Relaxed structures from a DFT study of interstitial Li at the C core of the Frank partial of vacancy type in SiC (P63mc)

They can include metastable forms and reference structures, such as a clean host or a free molecule. Learned potentials proposed many of the starting structures, and made any amorphous part.

The defect in the dipole's cell (C360LiSi360, net moment 1 μB), relaxed in r2SCAN:
721
Lattice="15.9459 -19.0004 0.0069 16.0182 19.0004 0.1043 0 0 12.3107" pbc="T T T"
Si 19.473 -8.429 0.047
C 14.196 -6.487 0.048
C 21.252 -8.993 0.051
C 19.481 -6.545 0.068
Si 15.982 -5.927 0.065
Si 21.236 -5.86 0.072
C 16.03 -4.058 0.098
C 21.253 -3.998 0.089
C 10.709 -3.708 0.064
Si 17.796 -3.435 0.102
Si 12.551 -3.336 0.098
C 17.871 -1.564 0.135
Si 16.134 -0.934 0.149
Si 21.355 -0.906 0.132
C 8.99 2.868 0.116
C 19.491 3.42 0.139
Si 10.741 3.751 0.149
Si 21.253 3.979 0.13
Si 16.035 4.055 0.142
C 10.691 5.608 0.112
Si 7.129 5.766 0.061
C 21.277 5.846 0.101
C 16.011 5.93 0.117
Si 12.463 6.378 0.115
Si 17.774 6.567 0.109
C 7.13 7.663 0.063
C 12.47 8.255 0.095
C 17.769 8.461 0.088
Si 10.663 8.687 0.085
Si 15.993 9.076 0.089
C 10.664 10.566 0.067
C 12.691 -1.511 0.178
Si 10.983 -0.872 0.229
C 16.12 0.93 0.176
C 21.259 0.918 0.243
Si 19.534 1.548 0.187
Si 14.389 1.55 0.196
C 14.293 3.41 0.154
C 11.044 0.918 0.286
Si 9.231 1.029 0.387
Si 6.441 0.146 1.191
C 4.486 -0.373 1.342
C 7.999 -3.325 1.407
Si 4.452 -2.33 1.423
Si 0.776 0.319 1.434
C 25.276 0.463 1.426
C 16.769 -16.753 1.476
C 18.614 -14.187 1.523
C 13.235 -14.036 1.508
Si 15.027 -13.485 1.518
Si 20.405 -13.505 1.547
C 15.043 -11.568 1.545
C 9.732 -11.099 1.522
Si 13.284 -10.821 1.539
C 7.946 -8.389 1.503
Si 11.514 -8.148 1.54
C 6.165 -5.68 1.479
Si 7.972 -5.235 1.463
C 2.624 -2.907 1.45
Si 27.185 0.529 1.52
Li 4.565 1.566 1.463
C 6.353 2.325 1.473
Si 2.607 2.915 1.474
C 20.402 -11.584 1.573
Si 18.606 -10.99 1.562
C 18.598 -9.094 1.58
C 13.266 -8.928 1.555
C 23.926 -8.743 1.601
Si 16.829 -8.453 1.576
Si 22.119 -8.3 1.595
C 16.844 -6.566 1.601
C 22.118 -6.435 1.608
C 11.52 -6.264 1.556
Si 18.611 -5.933 1.61
Si 13.34 -5.831 1.589
Si 23.866 -5.705 1.603
C 18.646 -4.063 1.635
C 13.397 -3.982 1.633
C 23.843 -3.888 1.602
Si 15.184 -3.417 1.643
Si 20.398 -3.4 1.635
Si 9.819 -3.015 1.606
Si 25.492 -2.965 1.598
C 29.11 -2.934 1.578
Si 24.224 -1.086 1.561
C 30.895 -0.308 1.554
C 27.369 2.522 1.577
Si 29.182 3.027 1.586
Si 8.053 3.327 1.63
Si 23.88 3.791 1.586
C 8.031 5.228 1.616
C 23.934 5.644 1.598
Si 25.754 6 1.61
Si 9.785 6.106 1.644
Si 20.419 6.5 1.638
C 9.799 7.986 1.627
Si 7.986 8.384 1.605
C 15.124 8.422 1.632
C 20.418 8.387 1.621
Si 23.994 8.717 1.612
Si 13.331 8.943 1.63
Si 18.657 9.071 1.623
C 13.319 10.842 1.609
C 18.642 10.972 1.607
Si 11.511 11.304 1.604
Si 22.203 11.407 1.604
Si 16.858 11.628 1.606
C 11.495 13.217 1.594
C 16.84 13.551 1.588
Si 13.215 14.089 1.588
Si 18.636 14.162 1.58
Si 14.966 16.751 1.565
C 15.276 -1.553 1.687
C 20.489 -1.543 1.667
Si 13.552 -0.915 1.715
Si 18.732 -0.934 1.677
C 13.565 0.927 1.746
C 18.685 0.928 1.72
Si 16.956 1.561 1.712
C 11.68 3.322 1.7
C 16.894 3.438 1.683
C 22.094 3.355 1.671
Si 13.414 3.991 1.689
Si 18.644 4.051 1.676
C 13.373 5.842 1.658
C 18.641 5.93 1.65
Si 15.129 6.536 1.652
C 9.949 -1.18 1.796
Si 11.83 1.508 1.8
Si 22.179 1.499 1.812
C 8.765 -0.075 2.042
C 7.289 -0.585 2.627
Si 7.184 -2.534 2.908
Si 24.467 1.267 2.925
C 14.04 -16.692 3.017
Si 15.86 -16.095 3.027
Si 8.848 -7.854 3.042
C 8.833 -5.953 3.021
Si 5.312 -4.961 3.011
C 5.344 -3.009 2.973
C 1.695 -0.341 2.97
Si 3.509 0.241 2.988
C 3.583 2.233 3.005
C 15.913 -14.171 3.052
Si 17.705 -13.545 3.07
Si 12.38 -13.297 3.052
C 17.717 -11.632 3.095
C 12.385 -11.382 3.074
Si 15.94 -10.965 3.089
Si 21.266 -10.877 3.122
Si 10.636 -10.571 3.064
C 15.936 -9.071 3.108
C 21.252 -8.994 3.129
C 10.601 -8.677 3.073
Si 14.177 -8.364 3.101
Si 19.473 -8.429 3.125
Si 24.8 -8.034 3.142
C 14.196 -6.486 3.126
C 19.481 -6.545 3.146
C 24.8 -6.166 3.141
Si 15.982 -5.927 3.143
Si 21.236 -5.86 3.149
Si 10.662 -5.574 3.095
Si 26.52 -5.259 3.139
C 10.708 -3.707 3.142
Si 22.991 -3.309 3.141
C 26.492 -3.332 3.135
Si 28.156 -2.329 3.115
C 23.154 -1.418 3.124
C 28.07 -0.27 3.074
Si 29.954 0.353 3.094
Si 5.44 2.975 3.084
C 24.703 3.096 3.109
Si 26.541 3.322 3.124
C 5.386 4.896 3.086
C 26.604 5.249 3.146
Si 7.129 5.764 3.146
Si 23.076 6.322 3.145
C 7.129 7.662 3.142
C 23.078 8.201 3.15
C 10.664 10.566 3.145
C 21.304 10.842 3.145
C 15.974 10.979 3.148
Si 14.174 11.551 3.145
Si 19.538 11.578 3.143
C 14.146 13.492 3.129
C 19.527 13.501 3.123
Si 15.924 14.18 3.124
C 15.898 16.11 3.106
Si 17.715 16.729 3.095
C 16.03 -4.058 3.176
C 21.253 -3.998 3.167
Si 17.796 -3.435 3.179
Si 12.55 -3.336 3.176
C 17.871 -1.564 3.213
Si 16.134 -0.934 3.226
Si 21.356 -0.906 3.21
C 8.987 2.868 3.194
C 14.293 3.41 3.232
C 19.491 3.42 3.217
Si 10.74 3.751 3.227
Si 21.253 3.979 3.207
Si 16.035 4.055 3.22
C 10.69 5.607 3.191
C 21.277 5.846 3.178
C 16.011 5.929 3.194
Si 12.463 6.378 3.193
Si 17.774 6.567 3.186
C 12.469 8.255 3.172
C 17.769 8.461 3.166
Si 10.663 8.687 3.164
Si 21.322 8.948 3.156
Si 15.993 9.075 3.167
C 12.689 -1.51 3.256
Si 10.981 -0.871 3.308
C 16.119 0.93 3.253
C 21.259 0.918 3.32
Si 19.534 1.547 3.265
Si 14.389 1.55 3.274
C 11.039 0.919 3.364
Si 9.224 1.026 3.471
Si 6.352 0.222 4.302
C 4.489 -0.375 4.445
Si 7.971 -5.233 4.543
C 7.998 -3.325 4.487
C 2.625 -2.909 4.529
Si 4.454 -2.328 4.507
Si 0.77 0.32 4.524
C 25.275 0.463 4.504
C 16.783 -16.755 4.553
C 18.619 -14.2 4.599
C 13.234 -14.036 4.586
Si 15.027 -13.485 4.597
Si 20.402 -13.502 4.635
C 15.043 -11.568 4.622
C 9.732 -11.099 4.6
Si 18.606 -10.989 4.641
Si 13.284 -10.821 4.617
C 13.266 -8.928 4.633
C 7.946 -8.389 4.581
Si 11.514 -8.147 4.618
C 11.52 -6.264 4.634
C 6.165 -5.679 4.557
Si 24.224 -1.086 4.639
C 30.891 -0.308 4.633
Si 27.185 0.529 4.598
C 6.358 2.291 4.57
Si 2.656 2.881 4.56
Si 14.966 16.751 4.644
C 20.401 -11.581 4.653
C 18.598 -9.093 4.658
C 23.926 -8.744 4.68
Si 16.829 -8.453 4.654
Si 22.119 -8.3 4.673
C 16.844 -6.566 4.678
C 22.118 -6.435 4.686
Si 18.611 -5.933 4.688
Si 13.34 -5.831 4.667
Si 23.866 -5.705 4.68
C 18.646 -4.063 4.713
C 13.397 -3.982 4.711
C 23.843 -3.888 4.68
Si 15.183 -3.416 4.72
Si 20.398 -3.4 4.712
Si 9.818 -3.013 4.685
Si 25.492 -2.964 4.676
C 29.109 -2.935 4.657
C 20.489 -1.543 4.744
C 27.369 2.522 4.655
Si 29.182 3.026 4.665
Si 8.052 3.317 4.714
C 22.094 3.355 4.749
Si 23.88 3.791 4.664
C 8.032 5.223 4.695
C 23.934 5.644 4.676
C 13.373 5.842 4.736
C 18.641 5.93 4.728
Si 25.754 6 4.688
Si 9.783 6.104 4.723
Si 15.129 6.536 4.73
Si 20.419 6.5 4.716
C 9.799 7.984 4.705
Si 7.985 8.382 4.684
C 15.124 8.422 4.71
C 20.418 8.387 4.698
Si 23.994 8.718 4.69
Si 13.331 8.943 4.708
Si 18.657 9.071 4.701
C 13.319 10.842 4.687
C 18.642 10.972 4.685
Si 11.511 11.304 4.682
Si 22.203 11.407 4.681
Si 16.858 11.628 4.684
C 11.495 13.217 4.671
C 16.84 13.551 4.666
Si 13.215 14.089 4.666
Si 18.636 14.163 4.659
C 15.275 -1.553 4.764
Si 13.551 -0.915 4.793
Si 18.732 -0.934 4.755
C 13.564 0.927 4.823
C 18.686 0.928 4.798
Si 16.956 1.561 4.79
C 11.679 3.322 4.777
C 16.894 3.438 4.761
Si 13.413 3.991 4.767
Si 18.644 4.051 4.753
C 9.945 -1.179 4.875
Si 11.828 1.507 4.878
Si 22.179 1.499 4.89
C 8.759 -0.068 5.119
C 7.277 -0.562 5.688
Si 7.179 -2.518 5.98
C 1.716 -0.327 6.043
Si 3.557 0.301 6.013
Si 24.467 1.267 6.003
C 14.043 -16.692 6.094
Si 15.867 -16.097 6.101
C 15.914 -14.172 6.129
Si 17.709 -13.553 6.144
Si 12.38 -13.297 6.129
Si 10.636 -10.571 6.142
Si 8.848 -7.854 6.12
C 8.833 -5.952 6.098
Si 5.312 -4.959 6.089
C 5.345 -3.012 6.051
C 3.587 2.235 6.08
Si 5.403 2.914 6.114
C 17.718 -11.635 6.172
C 12.385 -11.382 6.151
Si 15.941 -10.966 6.166
Si 21.266 -10.877 6.2
C 15.936 -9.072 6.186
C 21.253 -8.993 6.207
C 10.601 -8.677 6.15
Si 14.178 -8.364 6.179
Si 19.474 -8.43 6.203
Si 24.8 -8.034 6.22
C 14.196 -6.487 6.203
C 19.481 -6.545 6.224
C 24.8 -6.167 6.219
Si 15.982 -5.927 6.22
Si 21.236 -5.86 6.227
Si 10.662 -5.573 6.172
Si 26.52 -5.259 6.217
C 21.253 -3.998 6.244
C 10.708 -3.707 6.22
Si 22.991 -3.309 6.219
C 26.492 -3.333 6.212
Si 28.156 -2.329 6.193
C 23.154 -1.418 6.202
C 28.069 -0.27 6.152
Si 29.953 0.354 6.173
C 24.703 3.096 6.186
Si 26.541 3.322 6.202
C 5.383 4.875 6.158
C 26.604 5.249 6.224
Si 7.12 5.754 6.222
Si 23.076 6.322 6.223
C 7.128 7.657 6.219
C 23.077 8.201 6.227
C 17.769 8.461 6.244
Si 10.663 8.686 6.242
Si 21.322 8.948 6.234
Si 15.993 9.076 6.244
C 10.664 10.566 6.222
C 21.304 10.842 6.222
C 15.974 10.98 6.226
Si 14.175 11.553 6.223
Si 19.539 11.579 6.221
C 14.147 13.493 6.207
C 19.528 13.502 6.201
Si 15.926 14.184 6.202
C 15.902 16.114 6.183
Si 17.722 16.744 6.171
C 16.03 -4.058 6.253
Si 17.796 -3.435 6.257
Si 12.55 -3.336 6.254
C 17.871 -1.564 6.29
C 12.689 -1.51 6.333
Si 16.134 -0.934 6.304
Si 21.356 -0.906 6.288
C 16.119 0.93 6.331
Si 19.534 1.548 6.342
C 8.993 2.867 6.274
C 14.293 3.41 6.309
C 19.491 3.42 6.294
Si 10.74 3.749 6.306
Si 21.253 3.979 6.285
Si 16.035 4.055 6.297
C 10.691 5.606 6.269
C 21.277 5.846 6.256
C 16.011 5.93 6.272
Si 12.462 6.377 6.27
Si 17.774 6.567 6.264
C 12.469 8.255 6.25
Si 10.98 -0.871 6.385
C 11.04 0.918 6.442
C 21.259 0.918 6.398
Si 14.389 1.55 6.351
Si 9.223 1.025 6.548
Si 6.353 0.229 7.378
C 4.492 -0.361 7.506
C 16.783 -16.753 7.632
C 6.166 -5.68 7.634
Si 7.971 -5.23 7.618
C 7.998 -3.32 7.561
C 2.627 -2.905 7.606
Si 4.454 -2.314 7.578
Si 0.781 0.322 7.592
C 25.275 0.463 7.582
C 6.351 2.287 7.634
Si 2.659 2.88 7.629
C 18.618 -14.199 7.677
C 13.235 -14.036 7.663
Si 15.029 -13.486 7.673
Si 20.405 -13.511 7.703
C 15.043 -11.568 7.7
C 20.402 -11.585 7.729
C 9.732 -11.099 7.677
Si 18.607 -10.992 7.717
Si 13.285 -10.821 7.694
C 18.598 -9.095 7.735
C 13.266 -8.928 7.711
Si 16.829 -8.454 7.731
C 7.946 -8.39 7.659
Si 11.514 -8.148 7.695
C 11.52 -6.264 7.711
Si 13.34 -5.831 7.744
C 29.11 -2.934 7.734
Si 24.224 -1.086 7.717
C 30.895 -0.307 7.709
Si 27.184 0.529 7.676
C 27.37 2.522 7.733
Si 29.184 3.026 7.742
Si 23.88 3.791 7.742
C 11.496 13.217 7.749
C 16.841 13.553 7.743
Si 13.215 14.09 7.743
Si 18.637 14.167 7.735
Si 14.968 16.754 7.721
C 23.925 -8.745 7.757
Si 22.12 -8.3 7.75
C 16.844 -6.566 7.756
C 22.118 -6.435 7.763
Si 18.611 -5.933 7.765
Si 23.866 -5.704 7.758
C 18.646 -4.063 7.79
C 13.398 -3.982 7.788
C 23.843 -3.888 7.758
Si 15.184 -3.417 7.798
Si 20.398 -3.4 7.79
Si 9.818 -3.012 7.762
Si 25.492 -2.964 7.753
C 15.276 -1.553 7.841
C 20.489 -1.543 7.822
Si 18.732 -0.934 7.832
Si 8.043 3.313 7.785
C 16.894 3.438 7.839
C 22.094 3.355 7.827
Si 13.415 3.991 7.844
Si 18.644 4.051 7.831
C 8.031 5.221 7.772
C 23.934 5.644 7.753
C 13.373 5.842 7.813
C 18.641 5.93 7.805
Si 25.754 6 7.765
Si 9.782 6.102 7.799
Si 15.129 6.536 7.808
Si 20.419 6.5 7.793
C 9.799 7.984 7.782
Si 7.985 8.38 7.76
C 15.124 8.422 7.787
C 20.418 8.387 7.776
Si 23.994 8.717 7.767
Si 13.331 8.943 7.785
Si 18.657 9.071 7.779
C 13.319 10.842 7.765
C 18.642 10.972 7.763
Si 11.511 11.304 7.759
Si 22.203 11.407 7.759
Si 16.858 11.629 7.761
Si 13.551 -0.915 7.87
C 13.565 0.926 7.9
C 18.685 0.928 7.875
Si 16.956 1.561 7.867
C 11.682 3.321 7.854
C 9.947 -1.179 7.954
Si 11.83 1.507 7.954
Si 22.179 1.499 7.967
C 8.761 -0.069 8.198
C 7.279 -0.561 8.765
C 5.346 -3.011 9.124
Si 7.18 -2.519 9.055
C 1.718 -0.327 9.117
Si 3.56 0.302 9.069
Si 24.467 1.268 9.081
C 14.043 -16.691 9.172
Si 15.868 -16.097 9.175
C 15.914 -14.172 9.207
Si 17.709 -13.552 9.218
Si 12.38 -13.297 9.206
C 17.718 -11.635 9.249
C 12.385 -11.382 9.229
Si 15.941 -10.966 9.243
Si 10.636 -10.571 9.219
C 10.601 -8.677 9.228
Si 8.848 -7.854 9.197
C 8.834 -5.952 9.174
Si 10.662 -5.574 9.249
Si 5.313 -4.958 9.164
C 28.069 -0.27 9.229
Si 29.954 0.354 9.247
C 3.589 2.236 9.159
Si 5.405 2.915 9.172
C 5.384 4.876 9.233
Si 17.723 16.745 9.245
Si 21.266 -10.877 9.274
C 15.936 -9.072 9.264
C 21.253 -8.993 9.283
Si 14.178 -8.364 9.256
Si 19.473 -8.429 9.28
Si 24.8 -8.034 9.297
C 14.196 -6.487 9.281
C 19.481 -6.545 9.301
C 24.8 -6.167 9.296
Si 15.982 -5.927 9.298
Si 21.236 -5.86 9.305
Si 26.52 -5.259 9.294
C 16.03 -4.058 9.331
C 21.253 -3.998 9.322
C 10.709 -3.708 9.297
Si 17.796 -3.435 9.335
Si 12.551 -3.336 9.331
Si 22.991 -3.309 9.296
C 26.492 -3.332 9.29
Si 28.156 -2.328 9.27
C 23.154 -1.418 9.279
C 8.995 2.867 9.346
C 24.703 3.096 9.264
Si 26.541 3.322 9.279
C 26.604 5.249 9.301
C 10.692 5.607 9.345
Si 7.121 5.754 9.296
C 21.277 5.846 9.334
C 16.011 5.929 9.35
Si 23.076 6.322 9.301
Si 12.463 6.378 9.347
Si 17.774 6.567 9.342
C 7.128 7.658 9.297
C 23.077 8.201 9.305
C 12.47 8.255 9.328
C 17.769 8.461 9.321
Si 10.663 8.687 9.318
Si 21.322 8.948 9.311
Si 15.993 9.076 9.322
C 10.664 10.566 9.3
C 21.304 10.842 9.3
C 15.974 10.98 9.303
Si 14.175 11.553 9.3
Si 19.539 11.579 9.298
C 14.147 13.494 9.284
C 19.528 13.502 9.278
Si 15.927 14.185 9.279
C 15.903 16.115 9.261
C 17.871 -1.564 9.368
C 12.691 -1.511 9.411
Si 16.134 -0.934 9.381
Si 21.355 -0.906 9.365
C 16.12 0.93 9.408
Si 19.534 1.547 9.42
Si 14.389 1.55 9.428
C 14.293 3.41 9.387
C 19.49 3.42 9.372
Si 10.742 3.75 9.38
Si 21.252 3.979 9.363
Si 16.035 4.055 9.375
Si 10.983 -0.871 9.461
C 11.043 0.918 9.519
C 21.258 0.918 9.476
Si 9.227 1.026 9.622
Si 6.358 0.225 10.446
C 8 -3.325 10.636
Si 4.455 -2.324 10.649
C 4.494 -0.369 10.569
C 16.784 -16.754 10.711
C 13.235 -14.036 10.741
Si 15.027 -13.485 10.749
C 7.946 -8.389 10.736
C 6.166 -5.679 10.711
Si 7.972 -5.234 10.695
C 2.626 -2.907 10.682
Si 0.775 0.321 10.661
C 25.275 0.463 10.66
C 6.362 2.294 10.696
Si 2.658 2.882 10.699
C 18.619 -14.198 10.756
Si 20.402 -13.5 10.77
C 15.043 -11.568 10.777
C 20.4 -11.58 10.804
C 9.732 -11.099 10.755
Si 18.606 -10.988 10.793
Si 13.285 -10.821 10.771
C 18.598 -9.093 10.813
C 13.266 -8.928 10.788
C 23.926 -8.744 10.834
Si 16.829 -8.453 10.809
Si 22.119 -8.3 10.827
Si 11.514 -8.148 10.773
C 16.844 -6.566 10.834
C 22.118 -6.435 10.841
C 11.52 -6.264 10.789
Si 18.61 -5.933 10.843
Si 13.34 -5.831 10.822
Si 23.866 -5.704 10.835
C 23.843 -3.888 10.835
Si 9.82 -3.014 10.839
Si 25.492 -2.964 10.831
C 29.11 -2.934 10.811
Si 24.224 -1.086 10.795
C 30.893 -0.307 10.786
Si 27.185 0.529 10.753
C 27.369 2.522 10.81
Si 29.182 3.027 10.818
Si 23.88 3.791 10.819
C 8.033 5.224 10.848
C 23.934 5.644 10.831
Si 25.754 6 10.843
Si 7.986 8.383 10.836
Si 23.994 8.718 10.845
C 13.319 10.842 10.842
C 18.642 10.972 10.84
Si 11.511 11.304 10.837
Si 22.203 11.407 10.836
Si 16.858 11.629 10.838
C 11.495 13.217 10.826
C 16.841 13.552 10.821
Si 13.215 14.09 10.82
Si 18.637 14.164 10.812
Si 14.967 16.752 10.797
C 18.646 -4.063 10.868
C 13.398 -3.982 10.866
Si 15.184 -3.417 10.875
Si 20.398 -3.4 10.868
C 15.276 -1.553 10.919
C 20.489 -1.543 10.9
Si 13.552 -0.915 10.947
Si 18.732 -0.934 10.91
Si 16.956 1.561 10.945
Si 8.056 3.319 10.855
C 11.68 3.322 10.932
C 16.894 3.438 10.917
C 22.094 3.355 10.904
Si 13.414 3.991 10.922
Si 18.644 4.051 10.909
C 13.373 5.842 10.891
C 18.641 5.93 10.883
Si 9.784 6.104 10.875
Si 15.129 6.536 10.885
Si 20.419 6.5 10.871
C 9.799 7.985 10.859
C 15.124 8.422 10.865
C 20.418 8.387 10.854
Si 13.331 8.943 10.862
Si 18.657 9.071 10.856
C 9.951 -1.181 11.03
C 13.566 0.927 10.978
C 18.685 0.928 10.953
Si 11.831 1.507 11.031
Si 22.178 1.499 11.045
C 8.768 -0.074 11.274
C 7.293 -0.576 11.83
Si 7.183 -2.537 12.13
Si 3.533 0.256 12.105
C 14.04 -16.692 12.248
Si 15.86 -16.095 12.249
Si 5.312 -4.961 12.243
C 5.344 -3.01 12.203
C 1.707 -0.335 12.19
Si 24.467 1.267 12.158
C 3.59 2.241 12.233
Si 5.446 2.98 12.199
C 15.914 -14.171 12.284
Si 17.705 -13.545 12.292
Si 12.38 -13.297 12.284
C 17.717 -11.632 12.326
C 12.385 -11.382 12.306
Si 15.94 -10.965 12.321
Si 10.636 -10.571 12.297
C 15.936 -9.071 12.341
C 10.601 -8.677 12.305
Si 14.177 -8.364 12.334
Si 8.848 -7.855 12.275
C 8.834 -5.953 12.252
Si 10.662 -5.574 12.327
Si 28.156 -2.329 12.347
C 28.07 -0.27 12.307
Si 29.954 0.354 12.324
C 24.703 3.096 12.341
C 5.388 4.899 12.303
C 15.901 16.112 12.338
Si 17.718 16.735 12.322
Si 21.266 -10.877 12.352
Si 24.8 -8.034 12.375
C 24.8 -6.166 12.374
Si 26.52 -5.259 12.372
Si 22.991 -3.309 12.374
C 26.492 -3.332 12.368
C 23.154 -1.418 12.357
Si 26.541 3.322 12.357
C 26.604 5.249 12.379
Si 23.076 6.322 12.378
C 23.078 8.201 12.383
Si 21.322 8.948 12.389
C 21.304 10.842 12.377
C 15.974 10.979 12.381
Si 14.174 11.552 12.378
Si 19.538 11.578 12.375
C 14.146 13.493 12.362
C 19.528 13.501 12.356
Si 15.925 14.182 12.356
